Au2SbBi (P4/mmm, tetragonal)
functional: rev-vdW-DF2
atomic volume: 25 Å³/atom